Simulation summary

Sr<sub>2</sub>SbSnAs (P-1, No. 2), neutral Sr-on-Sb antisite defect (SrSb), pure-element reservoirs, 30-atom supercell | DFT (r2SCAN) | E<sub>form</sub> 1.3 eV
Au5Ag4In3 (Cm), neutral In vacancy (next to 3 Ag, 5 Au and 4 In), 36-atom cell, from the pure elements | DFT (r2SCAN) (remark: doubtful) | E<sub>form</sub> 0.6 eV
ordered InAs<sub>0.25</sub>Sb<sub>0.75</sub> (Pmm2, No. 25), neutral As vacancy defect (VAs), pure-element reservoirs, 32-atom supercell | r²SCAN+D3(BJ)+SOC (remark: doubtful: it includes the strain energy of another functional's geometry) | E<sub>form</sub> 2.9 eV
ordered Sn<sub>0.125</sub>Ge<sub>0.25</sub>Si<sub>0.625</sub> (P-42m, No. 111), neutral Sn self-interstitial (Sn<sub>i</sub>), pure-element reservoirs, 32-atom supercell | OFR2 (remark: doubtful: it includes the strain energy of another functional's geometry) | E<sub>form</sub> 4.0 eV
BiZr<sub>6</sub>Sb (Pm-3, No. 200), neutral Bi-on-Sb antisite defect (BiSb), pure-element reservoirs, 32-atom supercell | MACE-MPA-0 (machine-learned potential) | E<sub>form</sub> 0.8 eV
Ti<sub>4</sub>ZrHfN<sub>6</sub> (P3m1, No. 156), neutral N vacancy defect (VN) (site 2 of 6), pure-element reservoirs, 48-atom supercell | r²SCAN+SOC (remark: doubtful: it includes the strain energy of another functional's geometry) | E<sub>form</sub> 3.3 eV
Cd<sub>2</sub>Pb<sub>3</sub>S<sub>5</sub> (C2/m, No. 12), neutral S vacancy defect (VS) (site 2 of 3), pure-element reservoirs, 30-atom supercell | hybrid DFT (HSE06) (remark: doubtful: it includes the strain energy of another functional's geometry) | E<sub>form</sub> 2.3 eV
FeB-type hafnium monosilicide, neutral Si self-interstitial (Si<sub>i</sub>), 32-atom simulation cell, Si-rich chemical potentials | AM05 (remark: doubtful: it includes the strain energy of another functional's geometry) | E<sub>form</sub> 4.0 eV
BaPd2Al9 (P6/mmm), neutral Al-on-Pd antisite, 24-atom cell, from the pure elements | TM (remark: doubtful: it includes the strain energy of another functional's geometry) | E<sub>form</sub> 3.1 eV
Ga<sub>2</sub>Ni<sub>2</sub>Ba (Cmcm, No. 63), neutral Ba vacancy defect (VBa), pure-element reservoirs, 30-atom supercell | DFT (r2SCAN) | E<sub>form</sub> 3.3 eV
InMgCa (P31m, No. 157), neutral Mg-on-Ca antisite defect (MgCa), pure-element reservoirs, 27-atom supercell | BEEF-vdW (remark: doubtful: it includes the strain energy of another functional's geometry) | E<sub>form</sub> 0.8 eV
Ga7P6As (Cm), neutral P vacancy (site 6 of 6), 28-atom cell, from the pure elements | r²SCAN+D3(BJ) (remark: doubtful: it includes the strain energy of another functional's geometry) | E<sub>form</sub> 3.8 eV
Pd<sub>2</sub>PtTe<sub>3</sub>Se<sub>3</sub>, neutral Se vacancy defect (VSe) in a sheet, pure-element reservoirs, 36-atom supercell | DFT (r2SCAN) | E<sub>form</sub> 1.3 eV
Mg15Sb (P-6m2), neutral Mg vacancy (site 2 of 5), 48-atom cell, Sb-rich | r²SCAN+SOC (remark: doubtful: it includes the strain energy of another functional's geometry) | E<sub>form</sub> 1.0 eV
Ta<sub>2</sub>SrNaO<sub>6</sub> (Cmmm, No. 65), neutral O vacancy defect (VO) (site 2 of 3), pure-element reservoirs, 30-atom supercell | DFT-PBEsol | E<sub>form</sub> 6.6 eV
Ga<sub>9</sub>ZrSc<sub>2</sub> (P4/mmm, No. 123), neutral C at an interstitial site (C<sub>i</sub>), pure-element reservoirs, 48-atom supercell | SG4 (remark: doubtful: it includes the strain energy of another functional's geometry) | E<sub>form</sub> 2.0 eV